First-principles data

formula & system & theory & remark & energy gained on binding H from an interstitial site 8.6 Å deep in the Si (positive if bound), with E$_{F}$ at the Si valence-band maximum [eV] & binding energy relative to interstitial H at a depth of 8.6 Å in the Si (positive if bound) with the Fermi level at Si midgap [eV] & BE vs. interstitial H at depth 8.6 Å in Si (E$_{F}$ at Si CB edge, positive = bound) [eV] \\
\hline
N on Si's site with added H near the interface of nitrided SiO2 on Si(001) & 7.6 Å into the Si from interface 1 & DFT (r2SCAN) & one site in one model; the passivant doesn't stay bonded at the defect; not checked against measurements & 1.59 & 2.06 & 1.98 \\